Simulation summary

Within CCSD(T)//ωB97X-D3(BJ), the gas-phase electron-impact dissociative ionization e + MoO3 → MoO2⁺ + O + 2e (remark: not checked against measurements; some of this molecule's thresholds have a large triples correction) is found to have a thermochemical threshold at 0 K of 14.44 eV.

Within scalar-relativistic PBE0, the carbon–selenium neutral-atom pair in isolation (lowest-energy state found, zero impact parameter, as a function of c.m. collision energy) (remark: not checked against measurements) is found to have a minimum interatomic separation R_min in a collision at 1000 eV of 0.3758 Å and a minimum interatomic separation R_min in a collision at 3000 eV of 0.2298 Å.

Within LAK + Boltzmann transport with a constant relaxation time, BaIn (Cmcm) (r2SCAN-relaxed structure, c < a < b) (remark: the same calculation in r2SCAN missed its lab check on Hall coefficients for a constant mean free path; the mean Hall coefficient's sign depends on the scattering that is assumed) is found to have an ordinary Hall effect (OHE) coefficient in a weak a-axis magnetic field at 295 K (negative for electrons) of -7.25 ×10⁻¹⁰ m³/C, an ordinary RH (B ∥ b, B → 0, 295 K) of 0.446 ×10⁻¹⁰ m³/C, a low-field ordinary RH (295 K, H ∥ c) of -19.9 ×10⁻¹⁰ m³/C and an orientationally averaged weak-field ordinary Hall coefficient at 295 K of -8.89 ×10⁻¹⁰ m³/C.

Within PBEsol, non-polar orthorhombic (Pbcn) HfO2 (clamped to the polar phase's (001) plane at 0% biaxial strain, in its own lowest orientation) (remark: not checked against measurements) is found to have a relative energy with respect to the ferroelectric Pca2_1 film of 78.2 meV per formula unit.